Computed values

## Sb2 Se2 Te1 (space group #160)
mBEEF results
calculated largest spacing between adjacent energy levels near the Fermi level: 0.537 eV
calculated HOMO-LUMO gap: 0.537 eV